DFT results

| crystal | symmetry | system | expt. | functional | result |
|---|---|---|---|---|---|
| CoNi$_3$KO$_8$ | R-3m | spin-restricted | - | r²SCAN | calculated density 3.86 g/cm^3; cohesive energy E$_c$ 4.47 eV/atom |
| VInO$_4$ | Cmcm | - | VInO4 (phase not stated): density = 4.61 g/cm³ (crystalline phase) | r²SCAN | calculated density 4.69 g/cm^3; signed distance to the hull of all other phases (positive above) -44 meV atom⁻¹; cohesive energy E$_c$ 5.35 eV/atom |
| BaCsSb | F-43m | - | - | r²SCAN+rVV10 | calculated density 4.21 g/cm^3; cohesive energy E$_c$ 2.79 eV/atom |
| BaRe2Ir4P2 | P4/mmm | - | - | r²SCAN | calculated density 14.29 g/cm^3; cohesive energy E$_c$ 6.45 eV/atom; density of states at the Fermi level 0.309 per eV per atom |
| NbSbTe$_2$ | P-3m1 | - | - | r²SCAN+rVV10 | calculated density 6.77 g/cm^3; signed distance to the hull of all other phases (positive above) 95 meV atom⁻¹; cohesive energy E$_c$ 3.98 eV/atom; density of states at the Fermi level 0.43 per eV per atom |
| Rb2Sr2Ir2O9 | P3 | - | - | r²SCAN | calculated density 5.99 g/cm^3; signed distance to the hull of all other phases (positive above) 31 meV atom⁻¹; cohesive energy E$_c$ 4.65 eV/atom |
| Mo$_2$LuKO$_8$ | P-3m1 | - | - | r²SCAN | calculated density 4.04 g/cm^3; signed distance to the hull of all other phases (positive above) 21 meV atom⁻¹; cohesive energy E$_c$ 5.86 eV/atom |
| Am2Mo3Si4 | P21/c | - | - | r²SCAN | calculated density 9.60 g/cm^3; signed distance to the hull of all other phases (positive above) 5 meV atom⁻¹; cohesive energy E$_c$ 4.96 eV/atom; density of states at the Fermi level 0.49 per eV per atom |
| VSO$_4$ | Cmcm | - | - | r²SCAN | calculated density 3.56 g/cm^3; cohesive energy E$_c$ 4.97 eV/atom |
| Ti$_2$Sc$_3$GeSi$_4$ | Cmcm | - | - | GGA-PBE | calculated density 4.05 g/cm^3; signed distance to the hull of all other phases (positive above) 28 meV atom⁻¹; cohesive energy E$_c$ 5.27 eV/atom; density of states at the Fermi level 0.50 per eV per atom |
| Tl$_5$Te$_3$ | I4/mcm | - | density = 9.29 g/cm³ (Cr5B3 type, X-ray density, X-ray diffraction) | r²SCAN | calculated density 8.87 g/cm^3; signed distance to the hull of all other phases (positive above) -12 meV atom⁻¹; cohesive energy E$_c$ 2.50 eV/atom; density of states at the Fermi level 0.32 per eV per atom |
| Zn$_{11}$Ta$_4$ | I4/mmm | spin-restricted | - | r²SCAN | calculated density 10.33 g/cm^3; cohesive energy E$_c$ 3.15 eV/atom; density of states at the Fermi level 0.494 per eV per atom |
| Pb$_3$Zr$_5$C | P6$_3$/mcm | - | - | GGA-PBE | calculated density 9.47 g/cm^3; signed distance to the hull of all other phases (positive above) 12 meV atom⁻¹; cohesive energy E$_c$ 5.74 eV/atom; density of states at the Fermi level 0.72 per eV per atom |
| VNaI$_3$ | R3c | - | - | r²SCAN+U+rVV10 | calculated density 4.62 g/cm^3 |
| Na6Ge2O7 | C2 | - | - | r²SCAN | calculated density 3.23 g/cm^3; signed distance to the hull of all other phases (positive above) 28 meV atom⁻¹; cohesive energy E$_c$ 4.15 eV/atom |
| ScLi$_2$RbSb$_2$ | P-3m1 | - | - | r²SCAN | calculated density 3.95 g/cm^3; signed distance to the hull of all other phases (positive above) 33 meV atom⁻¹; cohesive energy E$_c$ 3.00 eV/atom |
| HgK$_2$Te | Fm-3m | - | - | r²SCAN+rVV10 | calculated density 4.90 g/cm^3; signed distance to the hull of all other phases (positive above) 3 meV atom⁻¹; cohesive energy E$_c$ 2.17 eV/atom |
| CrMgRb$_2$Cl$_6$ | P4/mmm | - | - | r²SCAN+U+rVV10 | calculated density 3.11 g/cm^3; signed distance to the hull of all other phases (positive above) 11 meV atom⁻¹; density of states at the Fermi level 0.09 per eV per atom |
| Hg$_3$Bi$_2$Te$_6$ | P31m | - | - | r²SCAN+D4 | calculated density 7.83 g/cm^3; signed distance to the hull of all other phases (positive above) 43 meV atom⁻¹ |
| CuTlLi$_2$Cl$_4$ | I-42m | - | - | r²SCAN | calculated density 3.81 g/cm^3; signed distance to the hull of all other phases (positive above) 69 meV atom⁻¹; cohesive energy E$_c$ 3.21 eV/atom |
| CaB$_2$H$_8$ | Cm | - | CaB2H8 (phase not stated): density = 1.069 g/cm³ | r²SCAN | calculated density 1.06 g/cm^3; signed distance to the hull of all other phases (positive above) 25 meV atom⁻¹; cohesive energy E$_c$ 3.39 eV/atom |
| Pt$_4$SbTe$_3$Cl | R-3m | - | - | r²SCAN | calculated density 8.70 g/cm^3; signed distance to the hull of all other phases (positive above) 35 meV atom⁻¹; cohesive energy E$_c$ 4.15 eV/atom; density of states at the Fermi level 0.50 per eV per atom |
| Na$_2$C$_2$ | I4$_1$/amd | - | Na2C2 (I41/acd): density = 1.575 g/cm³ (288 K) | r²SCAN | calculated density 1.16 g/cm^3; signed distance to the hull of all other phases (positive above) 256 meV atom⁻¹; cohesive energy E$_c$ 4.09 eV/atom |
| Co$_2$RbO$_3$ | Cc | - | - | r²SCAN+U | calculated density 4.83 g/cm^3; signed distance to the hull of all other phases (positive above) 5 meV atom⁻¹ |
| PbTlNi$_3$S$_2$ | R-3m | - | - | r²SCAN+rVV10 | calculated density 9.07 g/cm^3; signed distance to the hull of all other phases (positive above) -1 meV atom⁻¹; cohesive energy E$_c$ 4.13 eV/atom; density of states at the Fermi level 0.53 per eV per atom |
| PtHgO$_2$ | P2$_1$/c | spin-restricted | - | r²SCAN+D4 | calculated density 11.98 g/cm^3 |
| Pt2TiSi | Cmcm | no spin | - | r²SCAN | calculated density 12.89 g/cm^3; cohesive energy E$_c$ 6.12 eV/atom; density of states at the Fermi level 0.51 per eV per atom |
| InRb$_3$S$_3$ | C2/m | - | - | r²SCAN+rVV10 | calculated density 3.34 g/cm^3; signed distance to the hull of all other phases (positive above) -36 meV atom⁻¹; cohesive energy E$_c$ 3.33 eV/atom |
| Fe$_2$CeGeC | Cmcm | - | - | r²SCAN | calculated density 7.52 g/cm^3; signed distance to the hull of all other phases (positive above) 12 meV atom⁻¹; cohesive energy E$_c$ 5.29 eV/atom; density of states at the Fermi level 0.18 per eV per atom |
| PbC6ClF | P1 | - | - | r²SCAN+rVV10 | calculated density 4.36 g/cm^3; signed distance to the hull of all other phases (positive above) 70 meV atom⁻¹ |
| LiLa2IrO6 | P21/c | - | - | GGA-PBE | calculated density 7.51 g/cm^3; signed distance to the hull of all other phases (positive above) -58 meV atom⁻¹; cohesive energy E$_c$ 5.96 eV/atom; density of states at the Fermi level 0.45 per eV per atom |
| Bi$_4$Au$_3$Y$_3$ | I-43d | - | - | r²SCAN | calculated density 10.87 g/cm^3; signed distance to the hull of all other phases (positive above) 1 meV atom⁻¹; cohesive energy E$_c$ 3.93 eV/atom |